Simulation summary

Formula, Space group, System, Method, "Shortest Sc–Te bond length, q = 0 [Å]", Displacement of Sc from the lattice site in charge state 0 [Å]
rhombohedral Sb2Te3, R-3m, Sc on Sb's site, hybrid DFT (HSE06), 2.94, 0.20